Calculated properties

Compound	Symmetry	Case	Theory	Result
W	Pm-3n, No. 223	chromium at a substitutional site (Cr(W)), most stable of the symmetry-inequivalent sites	r²SCAN	Bader charge on Cr 0.27 e; μ(Cr) 0 Bohr magnetons; trace of the relaxation volume tensor -4.4 Å3; shortest Cr-W interatomic distance 2.79 angstrom
NbSi2	P6222	interstitial Cr	r²SCAN	Bader charge on Cr -0.50 e; μ(Cr) 0 Bohr magnetons; trace of the relaxation volume tensor 16.4 Å3; shortest Cr-Si interatomic distance 2.15 angstrom; shortest Cr-Nb interatomic distance 2.53 angstrom
IrO2	P42/mnm, No. 136	vacancy-assisted chromium migration, Ir-site substitutional–vacancy pair, vacancy also on the Ir site	r²SCAN	Bader charge on Cr in the most stable configuration 1.96 e; magnetic moment of Cr in the lowest-energy state 2.46 Bohr magnetons; defect-induced volume change upon relaxation, lowest-energy state -6.4 Å3; shortest Cr–O interatomic distance in the most stable configuration 1.94 angstrom